Relaxed structures from a DFT study of an O vacancy holding one H in amorphous In-Ga-Sn oxide (In:Ga:Sn = 4:1:1)

They can include metastable forms and reference structures, such as a clean host or a free molecule. Learned potentials proposed many of the starting structures, and made any amorphous part.

A periodic cell (Ga10HIn40O94Sn10, charge -1), relaxed in r2SCAN:
155
Lattice="12.5734 0 0 0 12.5734 0 0 0 12.5734" pbc="T T T"
In 11.119 0.705 0.247
O 0.667 1.268 0.295
Ga 5.162 1.485 0.295
In 0.308 3.535 0.3
Sn 8.443 9.225 0.268
O 6.785 2.314 0.353
O 3.875 4.391 0.373
In 4.444 6.437 0.406
O 4.921 9.261 0.425
O 2.613 7.549 0.469
O 1.548 10.497 0.518
O 9.194 7.285 0.762
O 8.774 4.491 0.882
O 11.533 5.641 0.892
Ga 5.61 10.977 0.907
O 10.9 2.732 0.962
Sn 12.061 10.255 0.96
In 2.231 12.482 1.036
O 6.385 6.198 1.099
In 0.98 6.431 1.079
O 12.229 8.217 1.123
H 9.954 12.533 1.291
O 3.702 1.611 1.419
In 2.997 9.339 1.599
O 3.864 11.347 1.78
O 1.366 4.327 1.86
In 7.281 3.358 2.033
O 8.861 9.925 2.027
Sn 9.865 5.794 2.123
In 3.576 3.864 2.476
O 4.122 6.199 2.459
O 6.289 11.31 2.634
O 12.012 0.849 3.135
In 10.576 2.303 3.107
O 1.225 9.543 3.12
In 4.29 0.413 3.235
O 5.722 4.187 3.15
Sn 6.188 6.267 3.167
O 1.099 6.807 3.249
O 8.144 5.593 3.341
O 10.245 7.311 3.349
O 6.838 8.209 3.259
O 6.261 1.424 3.373
O 8.646 2.824 3.401
O 10.926 4.524 3.41
In 11.04 11.536 3.413
O 2.147 12.386 3.392
O 3.799 8.794 3.522
In 12.13 8.318 3.577
Sn 8.787 8.83 3.644
O 9.437 0.252 3.76
In 0.458 4.822 3.857
Sn 7.446 12.455 3.985
O 3.763 2.374 4.071
Sn 3.131 6.877 4.082
O 2.635 4.862 4.203
O 10.601 9.701 4.156
In 5.615 9.785 4.218
Ga 1.8 10.729 4.354
O 7.76 10.532 4.646
In 0.819 0.845 4.746
O 0.719 2.911 4.822
In 9.023 4.298 4.862
O 5.056 6.57 4.877
O 5.039 11.873 4.879
In 5.678 2.786 5.073
O 0.148 11.373 5.064
O 10.484 2.779 5.434
O 8.614 8.185 5.528
O 11.969 7.718 5.611
In 2.581 3.335 5.721
O 7.746 0.806 5.771
O 7.232 3.913 5.853
O 2.783 10.687 5.872
O 0.344 5.202 5.987
O 2.608 7.21 6.007
In 9.819 0.942 6.127
O 2.52 1.011 6.166
O 5.776 9.128 6.232
Sn 10.167 7.319 6.409
O 10.182 11.508 6.415
Ga 4.066 12.49 6.35
O 4.361 3.914 6.474
O 9.447 5.476 6.522
In 8.581 10.21 6.577
O 12.243 0.983 6.748
In 12.083 3.369 6.684
O 5.287 1.365 6.832
In 4.67 7.386 6.803
Sn 0.821 6.894 6.97
In 12.119 11.369 7.138
In 7.304 4.895 7.623
Ga 2.386 10.007 7.559
O 0.85 8.849 7.654
O 7.148 11.259 7.677
In 7.183 0.906 7.831
O 1.393 3.232 7.782
O 9.629 8.78 7.79
O 11.48 6.768 7.976
O 3.793 8.907 8.039
Sn 5.516 10.121 8.004
O 4.191 11.635 7.982
In 1.488 1.047 8.053
O 9.262 1.454 8.094
O 5.533 5.972 8.059
In 4.495 2.908 8.247
O 1.419 11.413 8.388
O 11.34 3.917 8.629
O 6.599 3.092 8.662
O 1.484 6.213 8.811
O 8.264 6.184 8.907
In 11.694 8.647 9.005
O 11.493 10.681 8.993
O 3.26 1.471 9.105
O 6.24 8.553 9.07
In 10.195 5.598 9.275
In 8.268 8.325 9.479
In 10.565 2.061 9.634
In 0.801 4.342 9.648
O 0.091 1.229 9.653
O 3.86 4.381 9.725
Ga 5.205 5.665 9.825
O 6.746 0.62 9.97
O 8.493 10.452 10.059
O 5.466 10.826 10.093
In 4.364 0.083 10.186
O 10.213 7.748 10.183
In 2.016 7.374 10.62
O 2.912 9.287 10.562
In 10.364 11.148 10.613
Ga 7.127 11.51 10.704
In 6.978 2.754 10.758
O 9.015 3.083 10.758
O 0.24 8.593 10.809
In 1.312 10.576 10.804
O 4.32 6.904 10.89
In 5.011 8.931 10.904
O 10.075 0.565 11.019
Ga 1.236 1.265 11.047
O 6.462 4.912 10.961
O 4.785 2.185 11.172
O 1.809 3.055 11.176
O 11.715 3.449 11.163
O 9.868 5.555 11.335
O 2.443 12.443 11.264
Ga 3.581 3.569 11.351
O 1.015 5.714 11.521
O 7.397 8.085 11.508
O 12.165 11.462 11.771
Ga 10.049 3.84 12.113
In 7.828 6.039 12.105
In 11.041 7.394 12.072
O 10.311 9.641 12.204
O 5.226 12.356 12.245
O 7.28 10.842 12.456

A periodic cell (Ga10HIn40O94Sn10, charge -1), relaxed in HSE06:
155
Lattice="12.5734 0 0 0 12.5734 0 0 0 12.5734" pbc="T T T"
In 11.137 0.72 0.238
O 0.678 1.25 0.279
Ga 5.162 1.492 0.296
In 0.348 3.538 0.271
Sn 8.429 9.236 0.256
O 6.774 2.336 0.358
O 3.883 4.368 0.38
In 4.417 6.415 0.421
O 4.907 9.291 0.419
O 2.623 7.554 0.53
O 1.544 10.509 0.606
O 9.182 7.292 0.76
O 10.933 2.749 0.933
O 8.789 4.506 0.884
O 11.517 5.683 0.862
Ga 5.604 10.988 0.916
Sn 12.02 10.262 1.009
O 6.363 6.22 1.101
In 0.967 6.447 1.075
O 12.225 8.239 1.111
In 2.232 12.497 1.08
H 9.982 12.545 1.279
O 3.709 1.599 1.427
In 3.013 9.337 1.638
O 1.353 4.337 1.85
O 3.86 11.356 1.804
In 7.295 3.377 2.023
O 8.815 9.906 2.021
Sn 9.872 5.809 2.115
In 3.592 3.881 2.488
O 4.123 6.165 2.475
O 6.283 11.305 2.645
In 10.578 2.341 3.079
O 5.748 4.191 3.143
In 4.294 0.42 3.247
O 11.981 0.876 3.157
Sn 6.188 6.268 3.168
O 1.225 9.53 3.153
O 8.15 5.606 3.329
O 1.094 6.802 3.251
O 10.251 7.325 3.329
O 6.84 8.195 3.293
O 6.262 1.413 3.406
O 8.658 2.85 3.382
O 10.941 4.535 3.379
O 2.129 12.416 3.386
O 3.824 8.754 3.518
In 11.022 11.569 3.463
In 12.133 8.317 3.603
Sn 8.79 8.827 3.635
O 9.402 0.258 3.727
In 0.463 4.824 3.852
Sn 7.437 12.442 3.988
O 3.787 2.392 4.061
Sn 3.131 6.862 4.084
O 10.602 9.708 4.114
O 2.628 4.856 4.204
In 5.618 9.777 4.23
Ga 1.769 10.76 4.347
In 0.805 0.87 4.744
O 7.751 10.532 4.65
O 0.732 2.926 4.825
In 9.013 4.316 4.85
O 5.049 6.557 4.878
O 5.027 11.872 4.877
In 5.691 2.777 5.084
O 0.128 11.414 5.051
O 10.473 2.804 5.428
O 8.646 8.218 5.517
O 11.955 7.734 5.631
In 2.596 3.321 5.709
O 7.743 0.78 5.778
O 2.79 10.655 5.824
O 7.237 3.911 5.859
O 0.309 5.212 5.978
O 2.599 7.172 6.008
O 2.53 1.021 6.146
In 9.795 0.981 6.117
O 5.761 9.118 6.238
Sn 10.159 7.335 6.423
O 10.17 11.544 6.373
Ga 4.071 12.492 6.351
O 4.362 3.875 6.485
O 9.442 5.504 6.482
In 8.588 10.225 6.569
O 12.23 1.026 6.731
In 12.08 3.375 6.676
O 5.306 1.355 6.844
In 4.654 7.385 6.796
Sn 0.809 6.877 6.973
In 12.084 11.431 7.132
Ga 2.365 10.007 7.51
In 7.288 4.902 7.619
O 0.878 8.797 7.687
O 7.145 11.231 7.688
In 7.186 0.871 7.836
O 1.381 3.23 7.774
O 9.599 8.785 7.788
In 1.495 1.054 8.029
O 11.468 6.782 7.982
O 3.78 8.915 8.018
Sn 5.502 10.107 8.005
O 4.191 11.618 7.965
O 9.255 1.438 8.094
O 5.534 5.992 8.064
O 1.375 11.454 8.205
In 4.513 2.888 8.258
O 11.31 3.915 8.617
O 6.603 3.105 8.674
O 1.446 6.162 8.816
O 8.281 6.197 8.861
In 11.72 8.654 9.009
O 11.451 10.667 8.956
O 3.272 1.448 9.095
O 6.238 8.575 9.099
In 10.195 5.616 9.27
In 8.272 8.332 9.478
O 0.11 1.258 9.637
In 10.56 2.062 9.622
In 0.778 4.293 9.644
O 3.89 4.367 9.729
Ga 5.22 5.66 9.832
O 6.752 0.613 9.969
O 8.502 10.453 10.088
O 5.444 10.827 10.098
In 4.362 0.079 10.201
O 10.226 7.766 10.183
In 2.016 7.317 10.585
O 2.913 9.222 10.575
In 10.387 11.129 10.612
Ga 7.116 11.496 10.698
In 6.991 2.759 10.759
O 9.033 3.038 10.795
O 0.256 8.551 10.813
O 4.336 6.888 10.91
In 5.01 8.924 10.917
O 10.159 0.549 10.998
Ga 1.248 1.226 11.032
O 6.497 4.916 10.951
In 1.36 10.474 11.003
O 11.746 3.499 11.146
O 4.789 2.18 11.173
O 1.824 3.021 11.166
Ga 3.583 3.563 11.349
O 9.838 5.561 11.312
O 2.437 12.394 11.256
O 7.413 8.084 11.507
O 1.098 5.679 11.552
O 12.18 11.4 11.793
Ga 10.069 3.865 12.105
In 7.819 6.049 12.125
In 11.01 7.422 12.083
O 10.293 9.65 12.222
O 5.221 12.365 12.256
O 7.264 10.84 12.452

A periodic cell (Ga10HIn40O94Sn10, charge +1), relaxed in r2SCAN:
155
Lattice="12.5734 0 0 0 12.5734 0 0 0 12.5734" pbc="T T T"
Sn 8.41 9.532 0.013
O 0.7 1.231 0.347
Ga 5.109 1.569 0.289
O 6.772 2.309 0.346
O 3.862 4.387 0.348
In 4.476 6.398 0.4
O 4.986 9.377 0.444
In 0.191 3.383 0.458
O 2.707 7.563 0.457
O 1.521 10.535 0.535
In 11.134 0.436 0.585
O 11.636 5.509 0.818
Sn 12.057 10.262 0.756
O 8.846 4.353 0.948
In 1.074 6.371 0.918
O 12.35 8.199 0.93
Ga 5.564 11.1 0.935
O 9.214 7.227 0.984
In 2.263 12.506 0.971
O 6.403 6.259 1.135
O 11.024 2.414 1.342
O 3.693 1.705 1.461
In 3.057 9.354 1.585
O 1.4 4.295 1.84
O 8.577 9.794 1.945
O 3.781 11.409 1.86
In 7.363 3.064 2.127
Sn 10.038 5.623 2.091
In 3.555 3.851 2.448
O 4.159 6.056 2.458
H 8.719 11.475 2.451
O 6.191 11.353 2.65
O 11.307 9.99 2.667
O 8.996 12.253 3.002
O 1.238 6.786 3.104
Sn 8.828 8.222 3.098
O 1.529 9.505 3.123
O 5.885 4.155 3.167
Sn 6.196 6.177 3.187
O 10.59 7.198 3.24
In 4.188 0.487 3.259
O 6.265 1.528 3.398
In 10.741 2.45 3.37
O 8.331 5.848 3.377
O 6.865 8.074 3.406
In 12.382 8.335 3.385
O 4.016 8.693 3.426
O 1.999 12.511 3.434
O 11.047 4.535 3.496
O 8.755 2.858 3.562
In 0.562 4.869 3.838
Sn 3.203 6.875 4.034
O 3.771 2.431 4.089
In 10.687 11.302 4.068
Sn 7.214 12.492 4.118
O 2.658 4.859 4.241
In 5.693 9.743 4.193
O 11.278 0.738 4.259
Ga 1.852 10.787 4.324
O 7.533 10.652 4.739
O 0.622 2.911 4.842
In 0.735 0.795 4.92
In 9.018 4.42 4.941
O 5.078 6.49 4.905
O 9.448 8.888 4.905
O 5.084 12.04 4.88
In 5.649 2.937 5.089
O 0.17 11.17 5.078
O 12.108 8.015 5.473
In 2.554 3.306 5.72
O 8.056 0.801 5.762
O 10.429 3.026 5.809
O 2.849 10.851 5.849
O 7.228 4.023 5.894
O 0.354 5.407 5.92
O 2.655 7.365 5.91
O 10.233 11.411 6.12
O 2.517 1.077 6.222
Sn 10.266 7.568 6.204
In 10.116 1.003 6.323
O 5.875 9.127 6.277
Ga 4.09 0.003 6.365
O 9.373 5.833 6.384
O 4.32 3.95 6.492
In 8.472 10.291 6.493
O 5.387 1.414 6.811
In 12.104 3.701 6.781
In 4.678 7.422 6.786
O 12.286 0.775 6.877
Sn 0.876 7.125 6.851
In 12.242 11.16 7.12
O 9.203 8.673 7.554
O 0.877 9.091 7.561
Ga 2.523 10.179 7.565
O 1.396 3.294 7.747
In 7.277 4.984 7.669
In 7.277 0.972 7.802
O 11.499 6.998 7.816
O 7.202 11.329 7.807
O 3.824 8.954 8.015
Sn 5.558 10.152 8.038
O 4.181 11.64 7.966
In 1.456 1.086 8.12
O 5.508 6.029 8.094
In 4.522 2.94 8.244
O 9.39 1.254 8.27
O 1.439 11.444 8.51
O 6.602 3.161 8.657
O 1.568 6.442 8.672
O 11.103 10.547 8.704
O 11.529 4.148 8.816
O 8.285 6.154 8.991
O 3.282 1.509 9.061
O 6.261 8.606 9.136
In 11.866 8.674 9.06
In 10.267 5.748 9.248
In 8.281 8.297 9.43
In 1.078 4.54 9.556
O 0.016 1.23 9.683
O 3.754 4.439 9.72
In 10.572 2.019 9.844
Ga 5.166 5.687 9.848
O 6.753 0.724 9.953
O 10.292 7.79 10.133
O 5.514 10.912 10.099
In 4.362 0.142 10.195
O 8.524 10.395 10.356
In 10.443 11.261 10.492
In 2.167 7.483 10.56
O 3.078 9.378 10.575
O 8.939 3.138 10.671
O 0.418 8.687 10.749
In 1.484 10.636 10.732
Ga 7.159 11.643 10.664
In 6.915 2.824 10.76
O 4.371 6.967 10.908
O 6.418 4.965 11.016
In 5.117 8.994 10.956
Ga 1.136 1.284 11.091
O 4.753 2.254 11.155
O 1.7 3.089 11.159
O 10.051 0.529 11.319
Ga 3.48 3.581 11.343
O 2.446 12.541 11.251
O 11.508 3.257 11.416
O 9.796 5.652 11.37
O 1.153 5.797 11.36
O 7.474 8.112 11.53
O 12.273 11.379 11.485
Ga 9.914 3.894 12.034
In 10.954 7.4 12.124
In 7.808 6.086 12.192
O 10.374 9.628 12.197
O 5.043 12.428 12.284
O 7.251 11.147 12.481

A periodic cell (Ga10HIn40O94Sn10, charge +1), relaxed in HSE06:
155
Lattice="12.5734 0 0 0 12.5734 0 0 0 12.5734" pbc="T T T"
Sn 8.398 9.544 0.028
O 0.72 1.226 0.328
Ga 5.103 1.588 0.299
O 3.859 4.375 0.343
O 6.755 2.34 0.358
In 4.45 6.385 0.413
O 4.965 9.408 0.436
In 0.163 3.358 0.479
O 2.713 7.557 0.509
In 11.157 0.413 0.612
O 1.524 10.54 0.553
O 11.629 5.516 0.78
Sn 12.062 10.265 0.75
O 8.875 4.338 0.948
In 1.056 6.382 0.884
O 12.339 8.208 0.877
In 2.275 12.501 0.941
O 9.206 7.187 0.976
Ga 5.556 11.11 0.954
O 6.378 6.268 1.137
O 11.085 2.354 1.412
O 3.684 1.712 1.466
In 3.054 9.363 1.594
O 1.381 4.303 1.82
O 3.775 11.437 1.876
O 8.593 9.738 1.955
In 7.381 3.04 2.141
Sn 10.055 5.61 2.079
In 3.513 3.852 2.435
O 4.163 6.003 2.468
H 8.698 11.411 2.509
O 11.362 10.012 2.675
O 6.2 11.29 2.669
O 1.237 6.787 3.085
Sn 8.827 8.167 3.103
O 8.969 12.19 3.052
O 5.949 4.155 3.193
Sn 6.191 6.162 3.185
O 10.614 7.21 3.183
O 1.553 9.498 3.152
In 4.146 0.515 3.271
O 6.285 1.516 3.404
In 10.765 2.472 3.416
O 8.358 5.873 3.369
O 6.869 8.041 3.411
In 12.396 8.34 3.384
O 4.032 8.657 3.397
O 11.074 4.546 3.476
O 1.986 12.531 3.457
O 8.785 2.895 3.561
In 0.563 4.886 3.838
Sn 3.2 6.865 4.016
O 3.787 2.465 4.075
In 10.709 11.316 4.063
Sn 7.177 12.463 4.141
O 2.639 4.86 4.237
In 5.703 9.69 4.185
O 11.27 0.745 4.282
Ga 1.842 10.807 4.329
O 0.625 2.918 4.842
O 7.473 10.644 4.803
In 0.727 0.807 4.937
In 9.009 4.433 4.95
O 5.064 6.488 4.894
O 9.431 8.861 4.894
O 5.066 12.09 4.863
In 5.66 2.945 5.09
O 0.171 11.188 5.093
O 12.1 8.01 5.457
In 2.551 3.309 5.712
O 8.058 0.775 5.771
O 10.441 3.032 5.816
O 2.851 10.864 5.841
O 7.232 4.037 5.914
O 0.356 5.42 5.918
O 2.645 7.356 5.886
O 10.241 11.413 6.111
O 2.522 1.093 6.226
Sn 10.268 7.586 6.202
In 10.114 1.008 6.326
O 5.819 9.107 6.276
Ga 4.094 0.014 6.368
O 9.445 5.836 6.352
O 4.316 3.921 6.492
In 8.495 10.309 6.5
O 5.407 1.417 6.821
In 12.099 3.739 6.789
Sn 0.871 7.141 6.835
In 4.645 7.412 6.777
O 12.289 0.769 6.883
In 12.244 11.175 7.129
O 9.2 8.684 7.548
O 0.876 9.101 7.534
Ga 2.526 10.187 7.545
O 1.383 3.297 7.74
In 7.239 4.976 7.694
In 7.279 0.937 7.804
O 11.504 7.036 7.807
O 7.195 11.304 7.81
O 4.195 11.627 7.946
O 3.81 8.951 8.015
Sn 5.549 10.137 8.03
In 1.454 1.097 8.117
O 5.497 6.053 8.104
In 4.522 2.927 8.242
O 9.39 1.257 8.267
O 1.444 11.447 8.498
O 1.58 6.446 8.639
O 6.578 3.177 8.678
O 11.109 10.558 8.708
O 11.56 4.223 8.82
O 8.304 6.18 8.925
O 3.292 1.493 9.05
In 11.869 8.691 9.046
In 10.27 5.785 9.222
O 6.265 8.636 9.166
In 8.282 8.308 9.43
In 1.079 4.559 9.539
O 0.015 1.241 9.679
O 3.772 4.433 9.717
In 10.551 1.962 9.882
Ga 5.163 5.694 9.859
O 6.755 0.721 9.951
O 10.301 7.804 10.13
O 5.494 10.927 10.103
In 4.366 0.152 10.211
O 8.52 10.404 10.357
In 2.177 7.483 10.506
In 10.447 11.223 10.514
O 3.078 9.367 10.583
O 8.926 3.099 10.672
O 0.454 8.691 10.69
In 1.493 10.627 10.717
Ga 7.147 11.634 10.662
In 6.903 2.829 10.764
O 4.378 6.97 10.926
O 6.444 4.979 11
In 5.1 9.009 10.963
Ga 1.142 1.294 11.079
O 1.694 3.097 11.133
O 4.745 2.256 11.162
O 2.444 12.537 11.237
O 10.08 0.487 11.343
Ga 3.467 3.586 11.334
O 9.757 5.665 11.335
O 1.212 5.808 11.335
O 11.476 3.225 11.446
O 7.504 8.119 11.54
O 12.284 11.324 11.471
Ga 9.891 3.924 11.993
In 10.901 7.408 12.132
In 7.789 6.098 12.21
O 10.351 9.633 12.213
O 5.045 12.446 12.306
O 7.241 11.142 12.482

A periodic cell (Ga10HIn40O94Sn10, charge +1), relaxed in r2SCAN:
155
Lattice="12.5734 0 0 0 12.5734 0 0 0 12.5734" pbc="T T T"
Sn 8.411 9.349 0.186
Ga 5.112 1.489 0.283
O 0.631 1.187 0.419
O 6.765 2.25 0.357
In 0.159 3.359 0.442
O 3.844 4.359 0.393
In 4.449 6.384 0.403
O 2.662 7.544 0.45
In 10.963 0.397 0.476
O 5.004 9.301 0.459
O 1.479 10.515 0.563
Sn 12.02 10.192 0.691
O 11.598 5.475 0.841
In 1.041 6.34 0.943
O 9.185 7.233 0.926
O 12.305 8.15 0.909
Ga 5.599 11.043 0.922
O 8.751 4.421 0.956
In 2.279 12.466 1.008
O 10.767 2.479 1.109
O 6.378 6.204 1.141
O 3.713 1.627 1.47
In 3.054 9.316 1.598
O 3.818 11.323 1.818
O 1.356 4.238 1.857
In 7.206 3.206 2.072
Sn 9.996 5.622 2.104
O 8.622 9.744 2.077
In 3.532 3.839 2.495
O 4.096 6.128 2.46
H 12.493 0.733 2.562
O 11.374 10.028 2.632
O 6.206 11.576 2.602
O 1.165 6.744 3.118
In 4.314 0.429 3.242
In 10.433 2.272 3.207
O 5.769 4.204 3.2
Sn 6.106 6.231 3.197
O 10.555 7.192 3.24
Sn 8.729 8.155 3.215
O 1.516 9.433 3.156
O 9.353 0.304 3.367
O 11.966 0.816 3.372
O 10.976 4.414 3.437
O 8.274 5.965 3.418
O 6.739 8.141 3.394
In 12.335 8.317 3.4
O 2.104 12.459 3.423
O 6.28 1.566 3.465
O 8.589 3.033 3.505
O 3.984 8.743 3.495
In 0.496 4.802 3.837
In 10.742 11.422 3.93
Sn 7.437 0.017 4.016
O 3.764 2.394 4.111
Sn 3.135 6.904 4.053
O 2.622 4.867 4.242
In 5.671 9.862 4.238
Ga 1.854 10.755 4.304
O 7.612 10.728 4.634
In 0.893 0.817 4.936
O 0.689 2.91 4.929
O 5.014 6.479 4.925
O 5.018 11.928 4.905
In 9.04 4.407 4.952
O 9.338 8.768 5.002
O 0.143 11.26 4.999
In 5.663 2.895 5.128
O 12.067 8.022 5.503
O 10.471 2.815 5.585
O 7.972 0.863 5.824
In 2.588 3.349 5.75
O 7.234 4.032 5.905
O 0.262 5.382 5.913
O 2.614 7.333 5.943
O 2.731 10.858 5.894
O 10.231 11.44 6.002
O 2.531 1.083 6.285
Sn 10.257 7.514 6.273
O 5.929 9.128 6.275
In 10 0.958 6.426
O 9.483 5.719 6.436
In 8.453 10.254 6.44
Ga 4.064 12.526 6.378
O 4.351 3.939 6.536
In 12.078 3.604 6.722
O 12.241 0.779 6.788
O 5.325 1.378 6.836
In 4.685 7.414 6.784
Sn 0.841 7.077 6.877
In 12.245 11.135 7.051
O 9.218 8.675 7.587
O 0.86 9.058 7.577
Ga 2.499 10.147 7.6
In 7.225 4.932 7.708
O 7.176 11.312 7.734
In 7.197 0.933 7.839
O 1.359 3.272 7.793
O 11.498 6.958 7.862
O 3.824 8.93 7.989
Sn 5.562 10.126 8.046
O 4.156 11.596 7.986
In 1.419 1.065 8.145
O 5.471 6.001 8.108
O 9.319 1.291 8.322
In 4.473 2.892 8.281
O 1.402 11.428 8.517
O 11.108 10.553 8.642
O 6.567 3.104 8.677
O 11.422 4.041 8.731
O 1.528 6.38 8.698
O 8.261 6.135 8.978
O 3.244 1.46 9.105
O 6.236 8.553 9.126
In 11.829 8.671 9.06
In 10.231 5.682 9.26
In 8.266 8.296 9.448
In 0.992 4.477 9.6
O 0.005 1.197 9.713
In 10.569 2.059 9.833
O 3.729 4.391 9.754
Ga 5.127 5.65 9.858
O 6.721 0.661 9.977
O 10.277 7.739 10.133
O 5.509 10.858 10.094
In 4.354 0.089 10.199
O 8.498 10.392 10.18
In 10.385 11.207 10.441
In 2.128 7.451 10.569
O 3.061 9.35 10.567
O 0.395 8.684 10.747
In 1.465 10.616 10.742
Ga 7.162 11.567 10.684
In 6.909 2.769 10.774
O 8.93 3.077 10.779
O 4.332 6.931 10.914
O 6.39 4.917 11.009
In 5.113 8.949 10.958
Ga 1.109 1.243 11.144
O 9.988 0.498 11.203
O 4.74 2.213 11.174
O 1.696 3.04 11.218
O 11.563 3.338 11.328
O 2.429 12.509 11.305
Ga 3.474 3.54 11.384
O 9.797 5.562 11.374
O 1.091 5.773 11.379
O 7.452 8.074 11.531
O 12.218 11.342 11.476
Ga 9.939 3.791 12.147
In 10.94 7.312 12.098
In 7.795 6.029 12.163
O 10.311 9.599 12.172
O 5.106 12.361 12.248
O 7.285 10.982 12.473

A periodic cell (Ga10HIn40O94Sn10, charge +1), relaxed in HSE06:
155
Lattice="12.5734 0 0 0 12.5734 0 0 0 12.5734" pbc="T T T"
Sn 8.395 9.37 0.186
Ga 5.106 1.506 0.286
O 0.654 1.186 0.405
O 6.744 2.285 0.369
O 3.845 4.35 0.395
In 4.42 6.374 0.414
O 4.996 9.333 0.448
In 10.974 0.378 0.495
In 0.13 3.332 0.468
O 2.664 7.542 0.495
O 1.468 10.523 0.586
Sn 12.011 10.201 0.7
O 11.581 5.487 0.812
In 1.02 6.35 0.912
O 9.177 7.203 0.934
O 12.291 8.161 0.867
Ga 5.593 11.063 0.925
O 8.774 4.409 0.96
In 2.274 12.463 1.01
O 6.35 6.231 1.143
O 10.804 2.428 1.158
O 3.718 1.62 1.481
In 3.049 9.325 1.605
O 1.338 4.245 1.84
O 3.81 11.334 1.819
In 7.221 3.191 2.091
Sn 10.007 5.614 2.103
O 8.597 9.699 2.076
In 3.523 3.842 2.493
O 4.096 6.095 2.47
H 12.467 0.705 2.604
O 11.385 10.025 2.645
O 6.207 11.601 2.599
O 1.16 6.74 3.102
In 4.314 0.433 3.244
In 10.44 2.268 3.225
O 5.799 4.207 3.201
Sn 6.098 6.227 3.197
O 10.557 7.197 3.212
Sn 8.726 8.125 3.217
O 1.524 9.424 3.177
O 9.351 0.288 3.384
O 11.959 0.812 3.418
O 10.994 4.41 3.42
O 8.281 5.959 3.404
O 6.744 8.116 3.428
In 12.339 8.313 3.4
O 2.095 12.468 3.433
O 6.299 1.564 3.501
O 8.61 3.041 3.511
O 3.996 8.719 3.473
In 0.499 4.803 3.833
In 10.761 11.427 3.934
Sn 7.442 0.007 4.024
Sn 3.128 6.899 4.037
O 3.782 2.411 4.101
O 2.611 4.862 4.231
In 5.661 9.845 4.252
Ga 1.84 10.766 4.306
O 7.573 10.728 4.655
O 0.697 2.913 4.938
O 4.995 6.478 4.916
O 4.992 11.921 4.89
In 0.9 0.821 4.955
In 9.034 4.407 4.959
O 9.33 8.76 4.991
O 0.141 11.267 5.014
In 5.67 2.898 5.136
O 12.059 8.011 5.49
O 10.483 2.823 5.609
In 2.592 3.347 5.737
O 7.991 0.834 5.84
O 7.237 4.039 5.921
O 0.277 5.388 5.908
O 2.602 7.325 5.92
O 2.723 10.859 5.888
O 10.235 11.452 5.997
O 2.539 1.087 6.29
Sn 10.256 7.532 6.267
O 5.883 9.117 6.279
In 10.012 0.966 6.438
O 9.548 5.726 6.385
In 8.47 10.271 6.431
Ga 4.069 12.523 6.376
O 4.346 3.907 6.542
In 12.082 3.638 6.73
O 12.251 0.766 6.795
O 5.345 1.368 6.838
In 4.657 7.408 6.772
Sn 0.835 7.088 6.86
In 12.252 11.145 7.061
O 9.208 8.688 7.571
O 0.858 9.06 7.553
Ga 2.5 10.148 7.586
In 7.19 4.926 7.723
O 7.171 11.286 7.729
In 7.204 0.902 7.839
O 1.352 3.269 7.79
O 11.497 6.988 7.851
O 3.816 8.922 7.99
Sn 5.554 10.111 8.045
O 4.165 11.576 7.966
In 1.422 1.069 8.146
O 5.462 6.025 8.114
O 9.329 1.298 8.325
In 4.477 2.873 8.284
O 1.406 11.427 8.507
O 11.115 10.552 8.642
O 6.55 3.114 8.69
O 11.451 4.091 8.747
O 1.529 6.382 8.67
O 8.287 6.156 8.899
O 3.258 1.441 9.097
In 11.84 8.679 9.05
In 10.236 5.71 9.243
O 6.242 8.579 9.158
In 8.272 8.305 9.441
In 1.003 4.49 9.58
O 0.015 1.212 9.714
O 3.75 4.386 9.753
In 10.564 2.031 9.862
Ga 5.126 5.658 9.866
O 6.726 0.661 9.969
O 10.288 7.75 10.128
O 5.494 10.871 10.092
In 4.353 0.091 10.215
O 8.503 10.403 10.175
In 10.391 11.188 10.447
In 2.135 7.447 10.526
O 3.058 9.338 10.574
O 0.428 8.679 10.699
In 1.471 10.603 10.748
Ga 7.155 11.562 10.672
In 6.902 2.778 10.776
O 8.92 3.048 10.784
O 4.337 6.933 10.931
O 6.419 4.936 10.991
In 5.095 8.962 10.964
Ga 1.125 1.251 11.138
O 10.025 0.473 11.214
O 4.735 2.222 11.179
O 1.692 3.048 11.196
O 9.757 5.581 11.346
O 2.426 12.499 11.3
O 11.534 3.319 11.36
Ga 3.463 3.548 11.381
O 1.15 5.773 11.357
O 7.488 8.079 11.536
O 12.221 11.285 11.463
Ga 9.918 3.832 12.112
In 10.883 7.331 12.109
In 7.776 6.045 12.191
O 10.289 9.601 12.191
O 5.109 12.38 12.253
O 7.28 10.989 12.464
